Zn at the Σ9 (221)[1-10] symmetric tilt grain boundary in fcc Cu, substituting for Cu, 5.21 solute atoms per nm² by r2SCAN meta-GGA => minimum Zn-Cu distance 2.52 angstrom, shortest zinc-zinc distance 2.53 angstrom, net atomic charge of the Zn solute from Bader analysis 0.20 e, GB expansion along the plane normal, referenced to the clean GB 0.08 angstrom